Calculated properties

Crystal; Symmetry; Functional; Electronic density of states near the Fermi level (within about 0.4 eV) [states/eV per atom]
Ag5Sn; R32; r2SCAN+SOC; 0.267